## rhombohedral chromium gallium carbide Cr2GaC (space group R-3m)
r2SCAN meta-GGA results
DOS near E_F (about ±0.4 eV): 0.726 states/eV per atom
spin polarization near E_F: 47.74 %
max. atomic spin moment m_s: 1.929 μB

## hexagonal Zr-Ti-Al compound Zr2TiAl3 (space group P63/mmc), neutral Zr-on-Ti antisite defect (Zr_Ti), 36-atom simulation cell
HSE06 hybrid DFT results
DOS near E_F (about ±0.4 eV): 0.641 states/eV per atom

## tetragonal Au-Ag-Sn compound Au2AgSn (space group P4/mmm), Pt-on-Ag substitution (Pt_Ag), 1 of 8 replaced
r2SCAN meta-GGA results
DOS near E_F (about ±0.4 eV): 0.289 states/eV per atom

## rhombohedral Y-Pt-Zn-Al compound Y4PtZn2Al (space group R-3m), Cd-on-Zn substitution (Cd_Zn), 1 of 8 replaced
AM05 results
DOS near E_F (about ±0.4 eV): 0.609 states/eV per atom

## AuBiOS (space group Cmme)
DFT (PBEsol) results
DOS near E_F (about ±0.4 eV): 0.049 states/eV per atom

## Li2ZnSi (space group P-3m1), Ga substituting for Zn, 1 in 18
optB86b-vdW results
DOS near E_F (about ±0.4 eV): 0.087 states/eV per atom

## tetragonal Ti-Ni-Zn-Al compound TiNi2ZnAl4 (space group I4/mmm), Zr-on-Ti substitution (Zr_Ti), 1 of 4 replaced
r²SCAN+SOC results
DOS near E_F (about ±0.4 eV): 0.401 states/eV per atom

## Y2IrRh (space group Fm-3m)
DFT-LDA results
DOS near E_F (about ±0.4 eV): 0.416 states/eV per atom

## Ta3AlC2 MAX phase, Li-on-Al substitution (Li_Al), 1 of 8 replaced
r2SCAN meta-GGA results
DOS near E_F (about ±0.4 eV): 0.266 states/eV per atom

## Ge2Si3C3 (space group Amm2), neutral C vacancy (site 2 of 2), 32-atom cell
GFN1-xTB (tight binding) results
DOS near E_F (about ±0.4 eV): 0.146 states/eV per atom

## trigonal Co-Ni-Cu compound CoNi4Cu3 (space group P3m1), Ag-on-Cu substitution (Ag_Cu) (next to 3 Co and 9 Cu), 8.33% Ag doping
DFT (PBEsol) results
DOS near E_F (about ±0.4 eV): 1.112 states/eV per atom
spin polarization near E_F: -57.93 %
max. atomic spin moment m_s: 1.687 μB

## Sc3BC3 (space group P4/mmm), neutral C vacancy (next to 6 Sc), 28-atom cell
r2SCAN meta-GGA results
DOS near E_F (about ±0.4 eV): 0.299 states/eV per atom

## monoclinic Ti-Al compound TiAl7 (space group P2/m), neutral N interstitial (N_i), 32-atom simulation cell
DFT (PBEsol) results
DOS near E_F (about ±0.4 eV): 0.486 states/eV per atom

## D03 Fe3Ga, Si-on-Fe substitution (Si_Fe) (next to 8 Fe), 8.33% Si doping
DFT (PBEsol) results
DOS near E_F (about ±0.4 eV): 1.086 states/eV per atom
spin polarization near E_F: -16.16 %
total magnetic moment per cell: 18.27 μB
max. atomic spin moment m_s: 2.507 μB

## Sr3MgN (space group R-3m), F substituting for N, 1 in 7
r2SCAN meta-GGA results
DOS near E_F (about ±0.4 eV): 0.694 states/eV per atom

## Ni2AgIn (space group P-3m1), Mg substituting for In (6-fold site), 1 in 9
r²SCAN+rVV10 results
DOS near E_F (about ±0.4 eV): 0.802 states/eV per atom

## tetragonal Fe-Co-Ni compound Fe6CoNi3 (space group P4mm)
DFT (PBEsol) results
DOS near E_F (about ±0.4 eV): 1.109 states/eV per atom
spin polarization near E_F: -5.73 %
isotropic shear modulus μ (Hill approximation): 68.97 GPa
modulus of elasticity (Hill average): 185.6 GPa
elastic stiffness coefficient c11: 380.3 GPa
elastic stiffness coefficient c12: 50.10 GPa

## orthorhombic Y-Ir-Sn compound YIrSn (space group Pnma)
HSE12s results
DOS near E_F (about ±0.4 eV): 0.431 states/eV per atom

## tetragonal Au-Cu-Al compound Au7CuAl2 (space group I4/mmm), neutral Cu-on-Al antisite defect (Cu_Al), 30-atom simulation cell
BEEF-vdW results
DOS near E_F (about ±0.4 eV): 0.312 states/eV per atom

## tetragonal hafnium niobium carbide Hf4NbC5 (space group I4/m), W-on-Nb substitution (W_Nb), 1 of 4 replaced
HSE06 hybrid DFT results
DOS near E_F (about ±0.4 eV): 0.181 states/eV per atom

## monoclinic Ti-Ta compound Ti2Ta (space group P21/m)
HSE06 hybrid DFT results
DOS near E_F (about ±0.4 eV): 0.838 states/eV per atom

## monoclinic zirconium iridium antimonide Zr10IrSb5 (space group C2), neutral Ir-on-Zr antisite defect (Ir_Zr) (15-fold site), 32-atom simulation cell
HSE06 hybrid DFT results
DOS near E_F (about ±0.4 eV): 0.555 states/eV per atom

## orthorhombic Ru-Rh-Co-Al compound Ru2Rh3CoAl6 (space group Fmmm)
HSE06 hybrid DFT results
remark: doubtful
DOS near E_F (about ±0.4 eV): 0.192 states/eV per atom

## PdNi2B (space group Cmcm), C substituting for B, 1 in 6
LDA+U results
DOS near E_F (about ±0.4 eV): 0.447 states/eV per atom

## vanadium tin selenide VSnSe4, S-on-Se substitution (S_Se) (next to 2 Sn and 1 V) in a sheet, 6.25% S doping
mBEEF results
DOS near E_F (about ±0.4 eV): 0.358 states/eV per atom
spin polarization near E_F: 51.24 %
total magnetic moment per cell: 4.446 μB
max. atomic spin moment m_s: 1.601 μB

## Magnéli phase Ti6O11 (space group P-1)
HSE06 hybrid DFT results
DOS near E_F (about ±0.4 eV): 0.099 states/eV per atom
spin polarization near E_F: 74.09 %
max. atomic spin moment m_s: 0.473 μB

## orthorhombic hafnium niobium vanadium oxide HfNb2VO8 (space group Cmmm), Cl-on-O substitution (Cl_O) (next to 1 Hf and 2 Nb), 1 of 16 replaced
WC results
DOS near E_F (about ±0.4 eV): 0.310 states/eV per atom
spin polarization near E_F: 91.67 %
total magnetic moment per cell: 5 μB
max. atomic spin moment m_s: 2.047 μB

## tetragonal Ta-Nb-W-Mo compound TaNb5W4Mo2 (space group I4mm)
BLYP results
DOS near E_F (about ±0.4 eV): 0.701 states/eV per atom

## PtPdTe3Se, neutral Se vacancy (V_Se) in a sheet, 24-atom simulation cell
HISS+SOC results
DOS near E_F (about ±0.4 eV): 0.276 states/eV per atom

## Y2TiMnGa2B (space group Cm)
DFT (PBEsol) results
DOS near E_F (about ±0.4 eV): 0.850 states/eV per atom
spin polarization near E_F: -15.90 %
isotropic shear modulus μ (Hill approximation): 41.30 GPa
modulus of elasticity (Hill average): 108.4 GPa
maximum zone-centre vibrational frequency of the computational cell: 618.0 cm⁻¹
max. atomic spin moment m_s: 1.091 μB

## Zr2Ag3 (space group I4/mmm)
DFT (PBEsol) results
DOS near E_F (about ±0.4 eV): 0.477 states/eV per atom

## MgV2O4 (space group I41/amd)
r2SCAN meta-GGA results
remark: not the ground state; doubtful: the cell's symmetry or starting geometry may have kept it from a lower structure
DOS near E_F (about ±0.4 eV): 0.513 states/eV per atom